First-principles data

PBE+U run on NiSr2P2O8 (space group C2/m) finished: total magnetic moment per atom = 0.0 Bohr magnetons per atom
r2SCAN meta-GGA run on AlBN2 (space group R3m), under biaxial strain of -2% in the (0001) plane (remark: without LO-TO splitting) finished: highest optical phonon frequency at Γ = 1032 cm-1
DFT (PBEsol) run on Co2NiSi6 (space group P-3m1) finished: formation energy per atom = -0.6 eV/atom
DFT (PBE) run on HgCd2Se3 (space group P3m1) finished: mass per unit volume = 6.112 g/cm^3, mean nearest-neighbor separation = 2.686 Å, a = 4.395 Å, c = 10.76 Å, mean distance between the selenium site and the 4 closest atoms = 2.691 Å
MACE-MPA-0 (machine-learned potential) run on CoIrAgCu (space group P3m1) finished: formation energy per atom = 0.2 eV/atom
DFT (PBE) run on SnGeBi2Sb2Se8 (space group P2) finished: volume = 29 Å^3/atom
PBE+D3(BJ) run on Al2NP (space group P3m1), at p = 20 GPa (remark: without LO-TO splitting) finished: highest optical phonon frequency at Γ = 817 cm-1
DFT (PBE) run on LaAl3O6 (space group R3), on the lattice of InAl3O6 finished: polycrystalline shear modulus in the Voigt-Reuss-Hill approximation = 120.0 GPa, Young's modulus E in the Hill approximation = 307.2 GPa, elastic constant C11 = 449.8 GPa, elastic constant C12 = 160.7 GPa, elastic constant C13 = 121.5 GPa
rev-vdW-DF2 run on Pt, under biaxial strain of -1.5% in the (001) plane, other dimensions fixed finished: electronic DOS in a window of about ±0.2 eV centered on the Fermi energy = 1.764 states/eV per atom, Fermi-surface average of vF = 4.323 10⁵ m/s, strain energy per atom = 11.96 meV atom⁻¹, half-trace of the in-plane stress tensor (compression negative) = -9.220 GPa
PBE0 run on GeSi2O6 (space group C222), at 9 GPa finished: calculated smallest valence-to-conduction band gap at the same k-point = 7.317 eV
DFT (PBEsol) run on Y2InGaO6 (space group P-6m2) finished: lowest optical-branch frequency at the BZ center (negative for an imaginary mode) = 16.78 cm-1
PET-OMAD-S (machine-learned potential) run on SnSi2 (space group I-4m2) finished: formation energy per atom = 0.1 eV/atom